Zn migration by the interstitial mechanism in CaF2 (Fm-3m) (path: the lowest for long-range travel, charge +2) was studied in HSE06 (remark: a rival form or path lies close; not checked against measurements), where its activation volume for migration (positive when the barrier increases with pressure) equals 11.9 Å3, its strain derivative of the migration barrier for biaxial strain in the (001) plane (tensile positive), minimum over orientations equals -112 meV/%, its rate of change of the diffusion barrier with equibiaxial tensile strain in the (001) plane, highest value over orientations equals -81 meV/%, its lower limit over orientations of the slope of hopping barrier versus tensile strain, uniaxial loading along [110] equals -51 meV/% and its maximum strain derivative of the migration barrier over orientations, uniaxial stress along [110] (tensile strain positive) equals 9 meV/%.
Within RPBE, Va_Co-mediated Ga_Co diffusion in hcp Co (P63/mmc, hexagonal) (path: the lowest for long-range travel) (remark: a rival form or path lies close; this method missed its lab check) is found to have an activation volume for migration (positive when the barrier increases with pressure) of 1.8 Å3, a dE_m/dε for in-plane biaxial strain, (001) plane (ε > 0 in tension) of -57 meV/%, a lower limit over orientations of the slope of hopping barrier versus tensile strain, uniaxial loading along [100] of -44 meV/% and a maximum strain derivative of the migration barrier over orientations, uniaxial stress along [100] (tensile strain positive) of 33 meV/%.
Within PBEsol, Va_Ni-mediated Cr_Ni diffusion in Ni (path: the lowest for long-range travel) (remark: a rival form or path lies close; the same calculation in RPBE missed its lab check) is found to have an activation volume for migration (positive when the barrier increases with pressure) of 1.6 Å3, a strain derivative of the migration barrier for biaxial strain in the (111) plane (tensile positive), minimum over orientations of -35 meV/%, a rate of change of the diffusion barrier with equibiaxial tensile strain in the (111) plane, highest value over orientations of -31 meV/%, a lower limit over orientations of the slope of hopping barrier versus tensile strain, uniaxial loading along [100] of -87 meV/% and a maximum strain derivative of the migration barrier over orientations, uniaxial stress along [100] (tensile strain positive) of 35 meV/%.
Within HSE06, palladium diffusing interstitially in hexagonal La2O3 (path: the lowest for long-range travel within one plane, charge 0) (remark: a rival form or path lies close; not checked against measurements) is found to have an activation volume for migration (positive when the barrier increases with pressure) of -4.3 Å3, a dE_m/dε for in-plane biaxial strain, (001) plane (ε > 0 in tension) of 23 meV/%, a lower limit over orientations of the slope of hopping barrier versus tensile strain, uniaxial loading along [100] of -15 meV/% and a maximum strain derivative of the migration barrier over orientations, uniaxial stress along [100] (tensile strain positive) of 41 meV/%.
Va_O-mediated S_O diffusion in wurtzite BeO (path: the lowest for long-range travel within one plane, charge +2) was studied in HSE06 (remark: a rival form or path lies close; not checked against measurements), where its activation volume for migration (positive when the barrier increases with pressure) equals 1.0 Å3, its dE_m/dε for in-plane biaxial strain, (001) plane (ε > 0 in tension) equals 46 meV/%, its lower limit over orientations of the slope of hopping barrier versus tensile strain, uniaxial loading along [100] equals -40 meV/% and its maximum strain derivative of the migration barrier over orientations, uniaxial stress along [100] (tensile strain positive) equals 111 meV/%.